{"formula": "orthorhombic IrSi", "sg": "Pnma", "case": "Br bound to the Ir vacancy, Br adjacent to 6 Si and 1 Ir, including the cost of creating the Ir vacancy, relative to gas-phase Br₂ and pure iridium", "xc": "RPBE on rescaled r2SCAN geometries", "remark": "not checked against measurements", "solution energy (without zero-point energy) [eV]": 4.26, "solution energy (with zero-point energy from r2SCAN) [eV]": 4.29}
{"formula": "ordered Hf₀.₅Zr₀.₅O₂", "sg": "Pc", "case": "nearest-neighbor W_{Hf}–Y_{Zr} pair, polar orthorhombic phase, Hf and Zr in alternate (001) planes, charge -1, spin 1, about C1 symmetry, nucleus: Hf with 7 O at 2.03 to 2.26 Å, 3.48 Å from the atom with the most spin", "xc": "PBEsol on HSE06 geometries", "remark": "hardly checked against measurements for such a metal; the isotropic part lacks core polarization", "isotropic ¹⁷⁷Hf hyperfine coupling a [MHz]": 6.71, "axial ¹⁷⁷Hf hyperfine coupling b (A∥ = a + 2b) [MHz]": 0.29}